Task: estimate the DD-PBE0 on HSE06 geometries result for a carbon dopant on a boron site complexed with a carbon dopant on a nitrogen site in h-BN (space group P63/mmc, No. 194) (at the measured lattice, charge +1, spin 1/2, about C2v symmetry, nucleus: B with 2 N at 1.43 Å and 1 C at 1.54 Å, 1.54 Å from the atom with the most spin, mean of 2 alike).
Answer: isotropic component of the boron-11 hyperfine interaction -18.9 MHz, dipolar hyperfine coupling T of ¹¹B (A∥ = a_iso + 2T) 1.20 MHz, boron-11 quadrupole coupling constant (QCC) 4.02 MHz and integrated spin magnetization in the atom's Voronoi volume 0.013 electrons